The (100) face of tetragonal La4YSn3 [No. 140] (12.4 Å film) was studied in r²SCAN+SOC, where its D(E) averaged from about 0.2 eV below to about 0.2 eV above EF equals 0.930 states/eV per atom. The (001) face of tetragonal Ta2TiO6 [No. 136] (13.3 Å film) was studied in r²SCAN+rVV10, where its D(E) averaged from about 0.2 eV below to about 0.2 eV above EF equals 0.265 states/eV per atom, its DOS spin polarization near EF equals 83.89 % and its maximum site-projected spin moment equals 0.630 Bohr magnetons.